[r2SCAN] lutetium rhodium hydride (LuRhH6) [R-3m]: elastic constant C13 = 48.09 GPa, elastic constant C33 = 153.2 GPa, elastic constant C44 = 33.07 GPa, Poisson's ratio (Hill average) = 0.269, longitudinal speed of sound in a polycrystal = 4.455 km/s, transverse speed of sound in a polycrystal = 2.506 km/s
[r2SCAN] Mo2RuNi [Pmmm]: density of states within about 0.2 eV of the Fermi level = 0.881 states/eV per atom, mean Fermi velocity = 3.695 10⁵ m/s, Drude plasma energy (mean over directions) = 6.101 eV, resistivity times mean free path, ρλ (mean over directions) = 7.570 10⁻¹⁶ Ω m², energy relative to the P4/mmm structure = 53.39 meV/atom
[PBEsol+DMFT] Mo-Ru-Ni compound Mo3Ru2Ni [P-6m2]: largest lasting moment of a d shell in the paramagnet = 0.114 μB, largest instantaneous moment of a d shell = 1.777 μB, mass enhancement of the quasiparticles = 1.195
[HSE06] V2Ta2CN [P3m1]: density of states within about 0.2 eV of the Fermi level = 0.325 states/eV per atom